Relaxed structures from a DFT study of Ag on Zn's site next to a vacancy of Zn in ZnO (P63mc)

They can include metastable forms, forms that only their symmetry keeps from distorting, and reference structures, such as a clean host or a free molecule. Many lattices were held, and may come from another functional. Learned potentials proposed many of the starting structures, and made any amorphous part.

A supercell with the defect (1 Ag, 70 O and 68 Zn atoms, net moment 3 μB), relaxed in HSE06:
139
Lattice="0 11.2078 -5.2115 8.0885 -8.4059 -5.2115 -8.0885 -8.4059 -5.2115" pbc="T T T"
O -0.079 -3.729 -13.703
O -0.025 -9.386 -13.648
Zn -1.598 -4.657 -13.051
Zn 0.024 -1.936 -13.062
Zn 3.212 -1.936 -13.061
Zn -0.186 -7.572 -12.953
Zn -3.228 -1.864 -13.034
O -0.009 -13.035 -11.078
O -1.635 -10.277 -11.054
O -3.242 -7.482 -11.061
O -1.639 -4.684 -11.056
O 0 -1.866 -11.062
O 3.236 -1.867 -11.061
O 1.618 -10.262 -11.049
O -0.035 -7.497 -11.008
O 3.272 -7.498 -11.008
O -3.239 -1.861 -11.049
O -1.596 0.944 -11.046
O 1.618 0.931 -11.049
O 4.831 0.943 -11.046
O -4.796 0.955 -11.03
O 1.619 -4.698 -10.802
Zn -0.035 -14.888 -10.396
Zn -1.625 -12.143 -10.405
Zn 1.618 -12.144 -10.427
Zn -0.016 -9.385 -10.399
Zn 1.619 -6.67 -10.418
Zn -1.651 -6.533 -10.402
Zn -3.253 -3.729 -10.441
Zn -0.089 -3.696 -10.44
Zn 3.325 -3.697 -10.435
Zn -4.853 -0.9 -10.425
Zn -1.619 -0.923 -10.443
Zn 1.618 -0.937 -10.44
Zn 4.855 -0.923 -10.443
Zn -3.202 1.894 -10.424
Zn 0.014 1.879 -10.428
Zn 3.222 1.879 -10.428
Zn 6.439 1.893 -10.425
Ag -6.471 2.212 -10.106
O 1.619 -12.141 -8.453
O -4.836 -6.527 -8.484
O 1.618 -6.545 -8.455
O -3.22 -3.755 -8.462
O 6.457 -3.753 -8.462
O -6.47 -3.737 -8.456
O 0.003 -3.747 -8.467
O 3.235 -3.746 -8.463
O -1.605 -0.943 -8.457
O 1.618 -0.942 -8.456
O 4.843 -0.943 -8.457
O -4.775 4.676 -8.489
O -1.613 -12.133 -8.435
O -3.24 -9.338 -8.444
O 0.002 -9.343 -8.431
O 3.234 -9.343 -8.431
O -1.614 -6.541 -8.435
O 4.851 -6.541 -8.436
O -4.826 -0.984 -8.436
O -3.195 1.855 -8.437
O 0.018 1.875 -8.449
O 3.218 1.875 -8.449
O 6.431 1.856 -8.438
O -1.595 4.673 -8.443
O 1.618 4.694 -8.446
O 4.83 4.674 -8.443
O -6.47 1.384 -8.31
Zn -4.864 -10.254 -7.778
Zn -1.623 -10.278 -7.812
Zn 1.618 -10.294 -7.814
Zn 4.859 -10.279 -7.812
Zn -3.242 -7.473 -7.82
Zn -0.005 -7.48 -7.81
Zn 3.242 -7.48 -7.81
Zn -4.85 -4.67 -7.833
Zn -1.614 -4.681 -7.808
Zn 1.619 -4.674 -7.815
Zn 4.852 -4.68 -7.807
Zn -6.47 -1.881 -7.814
Zn -3.197 -1.909 -7.819
Zn 0.008 -1.877 -7.827
Zn 3.23 -1.876 -7.826
Zn 6.435 -1.907 -7.818
Zn -1.574 0.922 -7.826
Zn 1.618 0.923 -7.826
Zn 4.81 0.923 -7.826
Zn -3.255 3.748 -7.838
Zn 0.009 3.745 -7.827
Zn 3.226 3.746 -7.827
Zn -1.624 6.541 -7.822
Zn 1.618 6.557 -7.807
Zn -4.666 0.831 -7.742
O -6.471 -7.29 -5.978
O -3.223 -7.457 -5.854
O 6.459 -7.458 -5.856
O -4.843 -4.63 -5.866
O 0.004 -1.874 -5.854
O 3.233 -1.874 -5.853
O 0.007 -7.461 -5.838
O 3.229 -7.461 -5.838
O -1.607 -4.663 -5.836
O 1.618 -4.659 -5.846
O 4.844 -4.662 -5.835
O -3.217 -1.872 -5.843
O -1.61 0.923 -5.85
O 1.618 0.925 -5.847
O -3.214 3.722 -5.843
O 0.012 3.743 -5.85
O 3.224 3.743 -5.85
O -1.613 6.545 -5.838
O 1.618 6.562 -5.826
O -0.058 9.36 -5.821
Zn -4.819 -6.483 -5.183
Zn -1.615 -6.531 -5.203
Zn 1.618 -6.523 -5.208
Zn 4.852 -6.531 -5.202
Zn -3.227 -3.738 -5.193
Zn 0.003 -3.73 -5.194
Zn 3.234 -3.729 -5.194
Zn -4.836 -0.98 -5.187
Zn -1.604 -0.94 -5.205
Zn 1.618 -0.946 -5.223
Zn 4.84 -0.939 -5.204
Zn -3.2 1.872 -5.191
Zn 0.001 1.876 -5.244
Zn 3.235 1.876 -5.244
Zn -1.6 4.677 -5.229
Zn 1.618 4.689 -5.22
Zn 0 7.506 -5.214
O -0.017 1.879 -3.273
O -3.24 -3.729 -3.224
O 0.001 -3.717 -3.22
O 3.235 -3.716 -3.219
O -1.614 -0.933 -3.234
O 1.618 -0.931 -3.248
Zn 1.618 0.95 -2.716
Zn 0.011 -1.849 -2.568
Zn -1.61 0.933 -2.61
Zn -0.002 3.736 -2.622
